Simulation summary

the tetragonal Ba2ZrO4(001)/tetragonal HgCdTe2(001) [zincblende (100)] interface was studied in r2SCAN+rVV10, where its work of separation equals 0.41 J/m², its shortest distance across equals 2.21 Å and its interface dipole equals -1.41 eV.

Within r2SCAN+rVV10 with HSE06 band edges, Fm-3m Pt(110) on Pmc21 ScAlN2(110) [wurtzite (10-10)] (remark: this method failed a lab check: a barrier's change between two metals on one substrate) is found to have an electron barrier of 2.65 eV and a hole barrier of 1.56 eV.

Within r2SCAN+rVV10 with HSE06 band edges, a tetragonal silver pertechnetate (112)/monoclinic indium niobate (010) stack is found to have a valence offset (film less substrate) of 0.31 eV and a conduction offset (film less substrate) of -2.04 eV.

Within r2SCAN+rVV10, the monoclinic ScAl3N4(010)/fcc gold(111) interface (remark: this method missed its lab check) is found to have a static permittivity of the film along the normal of 9.18.

Within r2SCAN+rVV10, the cubic RuGe(110)/cubic indium oxide (110) interface is found to have a work of separation of 2.15 J/m², a shortest distance across of 1.80 Å and an interface dipole of 0.60 eV.

Within r2SCAN, AuCu3 on O-terminated diamond(110) is found to have an interface energy of 1.93 J/m².

Within HSE06+SOC, the junction between Al0.875Ga0.125As0.6875P0.3125 and gallium arsenide, (001) orientation, at the in-plane lattice constant of GaAs is found to have an electron barrier from the first layer into the second of -0.002 eV, a hole barrier from the first layer into the second of -0.616 eV, a computed first layer's gap of 1.922 eV and a computed second layer's gap of 1.304 eV.

an amorphous Zr0.2Si0.8O2/1L tungsten disulfide gate stack was studied in r2SCAN with hybrid band edges (remark: a learned potential made the glass; this method failed its lab check), where its electron barrier equals 2.551 eV and its hole barrier equals 4.341 eV.